Computed values

- C4VWZr2, (11-20)-oriented film, around 8 angstroms thick, outermost zirconium swapped out for tantalum: GGA-PBEsol (remark: doubtful: the cells may differ in a second way, such as a distortion that only some of them made, so their differences needn't come from the stated change) vacuum work function 4.22 eV
- O3-type sodium titanium disulfide, (11-20) face, t_film = 6.9 Å: GGA-PBEsol vacuum work function 3.77 eV
- HfRh2Y2 (space group P4/mbm, tetragonal), (1 0 0) face, t_film = 13.9 Å: vdW-DF-cx vacuum work function 2.63 eV
- AsHfRh (space group Pnma, orthorhombic), (0 0 1) face, t_film = 11.3 Å: r²SCAN vacuum work function 3.99 eV
- GaPt2Zr2 (space group C2/c, monoclinic), (0 1 0) face, t_film = 5.6 Å: HSE vacuum work function 3.77 eV
- Mg2Hf2Ti (space group I4/mmm), (110) surface, 6.4 Å film: GGA-PBEsol vacuum work function 3.72 eV
- Rh3V (space group P6_3/mmc, hexagonal), (0001) face, t_film = 6.4 Å: r²SCAN vacuum work function 5.01 eV
- Mg2In7 (space group P-31m), (0001) surface, 7.3 Å film: WC (remark: doubtful: the k-mesh, or the interpolation on it, may be too coarse) vacuum work function 4.26 eV
- MoSc2Si2 (space group P4/mbm, tetragonal), (1 0 0) face, t_film = 10.0 Å: HSE vacuum work function 3.68 eV
- Sr2CaMg3, (110) film, about 9 Å thick (on the ordered crystal's own axes), with Na for the outermost Ca: r²SCAN vacuum work function 2.89 eV
- GaSbSn2 (space group I-42d, tetragonal), (1 1 0) face, t_film = 6.7 Å: r²SCAN (remark: doubtful) vacuum work function 4.52 eV
- CuNb2 (space group I4/mcm, tetragonal), (1 0 1) face, t_film = 3.8 Å: r²SCAN vacuum work function 4.15 eV
- NbPTa2, (010)-oriented film, thickness ≈ 14 Å, indices referred to the ordered cell: HSE vacuum work function 4.48 eV
- Ba2CuO3 (space group Immm, orthorhombic), (1 0 0) face, t_film = 3.8 Å: MS-PBEl (remark: doubtful) vacuum work function 1.48 eV
- Au2Sn3 (space group P63/mmc), (0001) surface, 19.7 Å film: SG4 vacuum work function 4.08 eV
- CoTi2 (space group I4/mcm, tetragonal), (1 0 0) face, t_film = 8.7 Å: GGA-PBEsol vacuum work function 2.93 eV
- MoIr3Al2 (space group P4/mmm), (101) surface, 13.8 Å film: LDA vacuum work function 4.55 eV
- rocksalt ruthenium monohydride, (0 0 1) face, t_film = 11.9 Å: HSE vacuum work function 5.48 eV
- BaFeTeO6 (space group P312), (11-20) surface, 7.6 Å film: r²SCAN vacuum work function 6.69 eV
- Ag5Pd2 (space group C2/c, monoclinic), (0 0 1) face, t_film = 3.7 Å: r2SCAN+SOC vacuum work function 4.18 eV
- HfZrCN (space group I-4m2), (100) surface, 11.5 Å film: GGA-PBEsol vacuum work function 2.94 eV
- TiAsS4 (space group P2/m), sheet, 2 layers: rev-vdW-DF2 vacuum work function 6.32 eV
- Ge2HfRh3 (space group P6_3/mmc, hexagonal), (10-10) face, t_film = 7.3 Å: mTASK vacuum work function 4.23 eV
- Co8Ta (space group I4/mmm, tetragonal), (1 0 1) face, t_film = 9.6 Å: GGA-PBEsol vacuum work function 4.57 eV